Computed values

Formula; Case; Functional; Remark; E_t − E_v (+4/+3), a-InGaZn4O7 [eV]
N on O's site near the interface of amorphous HfO2 on amorphous InGaZn4O7; 0.5 Å into the amorphous InGaZn4O7 from interface 1; HISS; "one site in one model; a metastable level in HSE06; the defect moves or rebonds away from this site; the same calculation in HSE06 missed its lab check"; 1.71